Crystal; Symmetry; System; Theory; Remark; Result
Sc4AuAg2Cd; R-3m, rhombohedral; -; PBEsol; -; D(E) averaged from about 0.2 eV below to about 0.2 eV above E_F 0.887 states/eV per atom
Zn6S3Se2Te; R3m, rhombohedral; -; PBEsol; -; heat of formation -0.7 eV per atom
Zr2PtS6; P-3m1; -; TASK; -; m_e* 0.67 mₑ
Y4CoIrPd; P2/m, monoclinic; -; PBEsol; -; Debye temperature derived from elastic moduli 255.7 K
AuInS2; P42/m, tetragonal; -; r2SCAN; doubtful; directionally averaged hole effective mass (harmonic mean) 1.155 mₑ
TiMoReSe6; P3m1; -; HSE06; doubtful: it includes the strain energy of another functional's geometry; heat of formation -0.7 eV per atom
Ti2Cu3; I4/mmm, tetragonal; applied [001]–[100] shear of +2.25%; PBEsol; -; "mean NN distance 2.556 Å; d_min(Ti–first shell) 2.585 Å; d_max from Ti to its first coordination shell 3.090 Å"
Ni9Al2Si; P4/mmm, tetragonal; 3 GPa; SCAN; -; D(E) averaged from about 0.4 eV below to about 0.4 eV above E_F 0.860 states/eV per atom
YAuZn4; F-43m; -; r2SCAN; -; average volume per atom 17 A^3/atom
ordered Mg0.5Hg0.5Se0.5Te0.5; Pmm2, orthorhombic; -; PET-MAD-S 1.6 (machine-learned potential); -; compression modulus 42 GPa
RhCo7; Fm-3m; -; WC; -; heat of formation 0.1 eV per atom
YCoIn5; P4/mmm, tetragonal; -; TM; -; "optical reflectance for 589 nm light 65.64 %; n at 589 nm 3.734; extinction coefficient at 589 nm 4.590; n at 193 nm 0.685; extinction coefficient at 193 nm 2.248"